crystal  space group  functional  highest polar LO phonon frequency [cm⁻¹]
K2HgO2  I4/mmm  r2SCAN  696
BaMg(SeO4)2  R-3  r2SCAN  934
ZnN2H4Te  P21  r2SCAN and r2SCAN+rVV10  3435
ZnNi3O7  R-3  r2SCAN+U  725
YScIn2O6  R3  r2SCAN  641
Ca2Te2O7  Cm  r2SCAN  823
Ca3AlAs3  Pnma  r2SCAN  349
Cs2Ba3Cu2Sb2S10  C2/m  r2SCAN and r2SCAN+rVV10  421